Simulation summary

ωB97X-D3(BJ) run on Pt(CH3)2(CO) + Si2H6 → Pt(SiH3)2(CH3)2(CO) (gas phase, oxidative addition) finished: Pt partial charge in the first reactant (Hirshfeld scheme) = 0.26 e, bond length r(Si–Si) for the reacting bond of reactant 2 = 2.33 Å, Si-Si Mayer bond order (reacting bond, second reactant) = 0.95, Hirshfeld partial charge on Si at the reaction site of the second reactant = 0.2 e
ωB97X-D3(BJ) run on gas-phase oxidative addition Pt(CH3)2(cod) + SiH4 → PtH(SiH3)(CH3)2(cod), cod: 1,5-cyclooctadiene finished: Pt partial charge in the first reactant (Hirshfeld scheme) = 0.36 e, internuclear distance of the reacting Si–H bond in the second reactant = 1.48 Å, MBO of the reacting Si–H bond in reactant 2 = 0.96, q_Hirshfeld(Si) in reactant 2 = 0.29 e